First-principles data

| formula | case | theory | remark | transition level above valence band of Si (-1/-2) [eV] |
|---|---|---|---|---|
| silicon vacancy close to the Si(110)/SiO<sub>2</sub> interface | site with 4 bonded Si neighbours, 4.7 Å into Si from interface 1 | r2SCAN | one site in one model; one charge is only metastable; the same calculation in HSE06 missed its lab check | 0.82 |